formula  space group  case  functional  remark  shortest O–O distance [angstrom]  d_min(O–Si) [angstrom]  d_min(O–Mo) [angstrom]  shortest Si–Si distance [angstrom]  d_min(Si–Mo) [angstrom]  shortest Mo–Mo distance [angstrom]
molybdenum silicide (Mo₃Si)  No. 223  randomly distributed O interstitials, N_defects/N_sites = 3.1/100  PBEsol  the interstitials may not be on their most stable site  2.39  1.67  2.00  3.70  2.44  2.30